First-principles data

Crystal & Symmetry & System & Functional & Remark & Result \\
\hline
orthorhombic BrMnSbSe2 & No. 62 & - & HISS & not the ground state & calculated bandgap energy 2.07 eV \\
tetragonal AlNbPd5 & No. 123 & copper substituting for palladium (Cu_Pd) (11-fold site), 1 in every 20 substituted & DFT-PBEsol & - & substitution energy 1.39 eV \\
PtS2 & P63mc & sheet, 4 layers & MS2 & doubtful & ionization potential (IP) 6.10 eV \\
2H-CuO2Y & - & iridium substituting for copper (Ir_Cu), 12.5% Ir doping & r2SCAN+rVV10 & - & net spin magnetization integrated over the cell 2 μ_B; highest spin moment of any atom 1.544 μ_B \\
PdZrAs2 & P4/nmm & (100) surface, 13.5 Å film & MS-PBEl & - & electronic density of states near the Fermi level (within about 0.2 eV) 0.569 states/eV per atom \\
tetragonal Bi4O3Sr10 & No. 139 & neutral bismuth on the strontium site (Bi_Sr) (site 2 of 4), periodic cell with 34 atoms & optB88-vdW & doubtful & electronic density of states near the Fermi level (within about 0.4 eV) 0.264 states/eV per atom \\
monoclinic K2O5Ti2 & No. 12 & (010) surface, 7.5 Å thick film & hybrid DFT (HSE06) & - & ⟨dNN⟩ 1.958 Å; slab thickness d between the centres of the outermost atoms 6.141 Å; min. internuclear distance 1.693 Å \\
ScInF4 & P-1 & Ti substituting for Sc, 1 in 6 & hybrid DFT (HSE06) & - & unit cell dimension a 5.309 Å; b 5.807 Å; c-axis length 7.326 Å; average of the 6 shortest interatomic distances from the doping site 1.987 Å; change in cell volume per atom -0.845 % \\
tetragonal Ge4Ni2TiZr & No. 99 & arsenic substituting for germanium (As_Ge) (site 1 of 3), 1 in every 16 substituted & DFT (r2SCAN) & - & unit cell dimension a 3.735 Å; c-axis length 8.796 Å; average of the 4 shortest interatomic distances from the doping site 2.352 Å; change in cell volume per atom 0.093 % \\
rhombohedral Ag2I6Tc & No. 148 & 2D sheet, thickness of 2 layers & hybrid DFT (HSE06) & doubtful: the average over energy may be far from the value at the Fermi level itself, and can even change the other way & electronic density of states near the Fermi level (within about 0.2 eV) 0.809 states/eV per atom \\
rhombohedral Bi2GeMnS6 & No. 146 & antimony substituting for bismuth (Sb_Bi) (site 1 of 2), 1 in every 6 substituted & AM05 & not the ground state & calculated energy gap between occupied and unoccupied states 0.149 eV \\
Ti2VSe6 & C2/m & - & mBEEF & - & electronic density of states near the Fermi level (within about 0.2 eV) 0.374 states/eV per atom; spin polarization ratio near the Fermi energy 64.16 %; highest spin moment of any atom 1.667 μ_B \\
SSb2Se2 & - & 2D sheet & DFT (LDA) & doubtful & E_vac − E_CBM 4.76 eV \\
Ti2Fe3Sb2 & R3m & - & DFT (r2SCAN) & - & formation energy -0.22 eV per atom \\
AgCu2GaS4 & I-42m & - & DFT-PBEsol & - & electronic density of states near the Fermi level (within about 0.4 eV) 0.581 states/eV per atom \\
monoclinic Ba4Ca2GeSnTe8 & No. 12 & - & DFT-PBEsol & - & average volume per atom 35.7 Å³/atom \\